DFT results

Calculations on a neutral antimony self-interstitial (Sb_i) in La3Sb (Pm-3m, cubic) (periodic cell with 32 atoms) with PBEsol yield a density of states within about 0.4 eV of the Fermi level of 1.099 states/eV per atom.
With HSE06, we obtain for YZr2Ga9 (P4/mmm, tetragonal) (remark: doubtful) a density of states within about 0.4 eV of the Fermi level of 0.326 states/eV per atom.
With HSE06, we obtain for a silicon substitutional on zinc (SiZn) in Ti2ZnN MAX phase (dopant: Si, 25%) a density of states within about 0.4 eV of the Fermi level of 0.357 states/eV per atom.
With PBEsol, we obtain for neutral boron on the phosphorus site (BP) (site 1 of 6) in AlB7P6As2 (P3m1, trigonal) (periodic cell with 48 atoms) a density of states within about 0.4 eV of the Fermi level of 0.139 states/eV per atom.
With optB88-vdW, we obtain for a tungsten substitutional on chromium (WCr) (8-fold site) in Mo4Cr3 (I4/mmm, tetragonal) (1-in-15 replacement) a density of states within about 0.4 eV of the Fermi level of 0.862 states/eV per atom.
Calculations on a zinc substitutional on cobalt (ZnCo) (next to 8 Co and 4 Pd) in Co5Pd3 (I4/mmm, tetragonal) (1-in-20 replacement) with LDA yield a density of states within about 0.4 eV of the Fermi level of 1.207 states/eV per atom, a spin polarisation near the Fermi level of -65.03 %, a net spin moment of the cell of 36.1 μB and a largest spin moment on one atom of 1.762 μB.
With r²SCAN, we obtain for a neutral Mn-on-P antisite in CaMnRhP2 (I-4m2) (25-atom cell) a density of states within about 0.4 eV of the Fermi level of 0.481 states/eV per atom, a spin polarisation near the Fermi level of 0.17 %, a net spin moment of the cell of 20.94 μB and a largest spin moment on one atom of 3.448 μB.
With EV93, we obtain for MoGe (P2_13, cubic) a density of states within about 0.4 eV of the Fermi level of 0.705 states/eV per atom.
Calculations on Mn6Co6WGe5 (P-62m, hexagonal) (dopants on mutually distant sites) with r²SCAN yield a density of states within about 0.4 eV of the Fermi level of 0.654 states/eV per atom, a spin polarisation near the Fermi level of -18.06 % and a largest spin moment on one atom of 3.155 μB.
With HSE03, we obtain for a phosphorus substitutional on carbon (PC) in HfRu3C (Pm-3m, cubic) (1-in-8 replacement) a density of states within about 0.4 eV of the Fermi level of 0.254 states/eV per atom.
With vdW-DF2, we obtain for a hafnium substitutional on zirconium (HfZr) in ZrIrGa5 (P4/mmm, tetragonal) (1-in-4 replacement) a density of states within about 0.4 eV of the Fermi level of 0.381 states/eV per atom.
Calculations on NiPd3Au2Zn2 (Fmmm, orthorhombic) with r²SCAN yield a density of states within about 0.4 eV of the Fermi level of 0.592 states/eV per atom, a spin polarisation near the Fermi level of -44.51 %, a shear modulus (Hill average) of 47.13 GPa, a Young's modulus (Hill average) of 129.0 GPa, a largest spin moment on one atom of 0.651 μB and a Poisson's ratio (Hill average) of 0.369.